DFT results

## Ta₂CN (#187), Si replacing C, 1 in 8
DFT (PBEsol) results
density of states within about 0.4 eV of the Fermi level: 0.552 states/eV per atom

## Co₄Zr₃Ge₄ (#12)
DFT-LDA results
density of states within about 0.4 eV of the Fermi level: 0.770 states/eV per atom